| Compound | Symmetry | System | Method | Remark | Result |
|---|---|---|---|---|---|
| scandium osmium germanide (ScOs2Ge2) | I4/mmm | - | DFT (PBEsol) | - | V/N 16.8 Å3/atom |
| Fe6Co2MnNi | I4mm | I4mm order with 71% unlike pairs | DFT (PBEsol) | - | calculated density 8.597 g/cm^3; mean nearest-neighbour (NN) spacing 2.413 Å; lattice parameter a 3.935 Å; lattice constant c 28.27 Å |
| intermetallic SrMg6Al2 | P4/mmm | +0.75% isotropic strain within the (001) plane | hybrid DFT (HSE06) | - | calculated band gap E_g 0.00 eV |
| intermetallic ScMnRh2 | P4/mmm | - | DFT (PBEsol) | without LO-TO splitting | top zone-centre optical mode 266 cm⁻¹ |